Computed values

crystal	symmetry	case	method	remark	result
SiC	F-43m	Nb on Si's site at the Si core of the 30° Shockley partial, Burgers vector 1/6⟨112⟩, line along ⟨110⟩, glide plane (111), core structure: glide set, with its core atoms paired along the line, one defect per 12.3 Å of line	HSE06 on r2SCAN geometries	the same calculation in r2SCAN missed its lab check in Si	segregation energy to the dislocation with EF at VBM + 0.77 eV, sign chosen so that positive means attraction 0.71 eV; segregation energy to the dislocation with EF at VBM + 2.23 eV, sign chosen so that positive means attraction 1.16 eV
GaAs	F-43m	interstitial H at the Ga core of the Lomer edge dislocation, Burgers vector 1/2⟨110⟩, line along ⟨110⟩, glide plane (001), core structure: 5/7 ring, one defect per 16.0 Å of line	HSE06 on r2SCAN geometries	the same calculation in r2SCAN missed its lab check in Si; includes the potential of a charged line, which depends on the cell; the crystal between the cell's cores is strongly sheared	segregation energy to the dislocation with EF at VBM + 0.28 eV, sign chosen so that positive means attraction 1.62 eV; segregation energy to the dislocation with EF at VBM + 0.69 eV, sign chosen so that positive means attraction 1.62 eV